First-principles data

amorphous InGaZnO4 of low density (5.24 g/cm³), O atom (bonded to 2 In and 1 Zn; 2.51 Å from the defect) at interstitial H (charge -1; as a hydroxyl; nearest metals Ga at 2.4 Å, Zn at 2.5 Å, Zn at 2.5 Å, In at 2.6 Å and In at 3.1 Å) | DFT-r2SCAN (remark: such values missed their lab check; a learned potential made the glass; metals trap two of the electrons, and in HSE06 such forms are almost never as stable as charge +1; includes a lasting rearrangement of the glass; the sign means little, as η is near 1) | C_Q(¹⁷O) 3.58 MHz | electric-field-gradient (EFG) asymmetry η 0.95